DFT results

crystal; space group; case; functional; remark; result
CdZnO2; P4/mmm; -; PW91; doubtful; electronic density of states near the Fermi level (within about 0.4 eV) 0.039 states/eV per atom
lithium monoboride (LiB); P63/mmc; -; WC; -; electronic density of states near the Fermi level (within about 0.4 eV) 0.131 states/eV per atom
rutile vanadium(IV) oxide; P42/mnm; -; DFT-LDA; -; "electronic density of states near the Fermi level (within about 0.4 eV) 0.572 states/eV per atom; spin polarization around the Fermi energy 60.67 %; largest single-site spin moment (m_max) 0.762 Bohr magnetons"
AlZr2AsTe2; P-4m2; -; DFT (PBEsol); -; electronic density of states near the Fermi level (within about 0.4 eV) 0.226 states/eV per atom
Al2YSiGe; P-3m1; superlattice, 2/2 stacking; DFT (PBEsol); -; electronic density of states near the Fermi level (within about 0.4 eV) 0.292 states/eV per atom
GaSrSi; Pmna; superlattice, 2/2 stacking; r2SCAN meta-GGA; -; electronic density of states near the Fermi level (within about 0.4 eV) 0.402 states/eV per atom
FeZnLi4O4; P-3m1; superlattice, 1/1 stacking; DFT-LDA; -; "electronic density of states near the Fermi level (within about 0.4 eV) 0.179 states/eV per atom; spin polarization around the Fermi energy -99.99 %; largest single-site spin moment (m_max) 3.381 Bohr magnetons"
MoNbSe2S2; P-6m2; superlattice, 2/2 stacking; r2SCAN meta-GGA; doubtful; electronic density of states near the Fermi level (within about 0.4 eV) 0.411 states/eV per atom
MoTiSiGe; P3m1; superlattice, 3/3 stacking; r2SCAN meta-GGA; -; electronic density of states near the Fermi level (within about 0.4 eV) 0.544 states/eV per atom
Sn2S2TeSe; P3m1; 1 + 1 superlattice; r²SCAN+D3(BJ); -; electronic density of states near the Fermi level (within about 0.4 eV) 0.227 states/eV per atom
AuPd2; P-3m1; -; DFT (PBE); -; electronic density of states near the Fermi level (within about 0.4 eV) 1.019 states/eV per atom
GaAlIn2N2As2; Pmm2; superlattice, 1/1 stacking; BLYP; -; electronic density of states near the Fermi level (within about 0.4 eV) 0.230 states/eV per atom
Ni2PdCoGe2Si2; Pm; superlattice, 2/2 stacking; DFT (PBEsol); -; electronic density of states near the Fermi level (within about 0.4 eV) 0.305 states/eV per atom
InAgAuCu; P4/mmm; superlattice, 2/2 stacking; DFT (PBEsol); -; electronic density of states near the Fermi level (within about 0.4 eV) 0.268 states/eV per atom
Pb2CGe; P63mc; -; TPSS; -; electronic density of states near the Fermi level (within about 0.4 eV) 0.374 states/eV per atom
SnAl3; I4/mmm; -; rSCAN; -; electronic density of states near the Fermi level (within about 0.4 eV) 0.406 states/eV per atom
PdCoGeSi; Pm; -; DFT-LDA; -; electronic density of states near the Fermi level (within about 0.4 eV) 0.381 states/eV per atom
Hf4CN3; C2/m; -; SCAN; -; electronic density of states near the Fermi level (within about 0.4 eV) 0.252 states/eV per atom
SrNaIn2; Fm-3m; -; r²SCAN+SOC; -; electronic density of states near the Fermi level (within about 0.4 eV) 0.462 states/eV per atom
CdMgCu2Be8; P-4m2; superlattice, 1/1 stacking; DFT-LDA; doubtful; electronic density of states near the Fermi level (within about 0.4 eV) 0.174 states/eV per atom
Ni2PtFe; Pmm2; -; DFT-LDA; -; "electronic density of states near the Fermi level (within about 0.4 eV) 0.992 states/eV per atom; spin polarization around the Fermi energy -51.87 %; largest single-site spin moment (m_max) 2.927 Bohr magnetons"
SnTi2; P63/mmc; -; DFT-LDA; -; electronic density of states near the Fermi level (within about 0.4 eV) 0.927 states/eV per atom
NiCoFe; I4mm; -; DFT-LDA; -; "electronic density of states near the Fermi level (within about 0.4 eV) 1.027 states/eV per atom; spin polarization around the Fermi energy -62.03 %; largest single-site spin moment (m_max) 2.673 Bohr magnetons"
HgInNaSr; P4/mmm; superlattice, 2/2 stacking; r2SCAN meta-GGA; -; electronic density of states near the Fermi level (within about 0.4 eV) 0.573 states/eV per atom